1. amorphous phase of InGaZnO$_{4}$ (3 K/ps quench), Zn atom (with a share of the trapped electrons; neighbours O at 2.01, 2.07 and 2.07 Å; nearest metal Ga at 2.40 Å; 1.41 Å from the defect) at an O vacancy holding one H (charge -1; as H on metal; the missing O was bonded to 2 In and 1 Zn; nearest metals Zn at 1.4 Å, Ga at 1.5 Å, In at 2.4 Å, Zn at 2.9 Å and Zn at 3.5 Å): LAK on r2SCAN geometries (remark: such values missed their lab check; a learned potential made the glass; metals trap two of the electrons, and in HSE06 such forms are almost never as stable as charge +1) zinc-67 quadrupolar coupling C_Q -25.3 MHz, asymmetry η$_{Q}$ of the quadrupole coupling tensor 0.51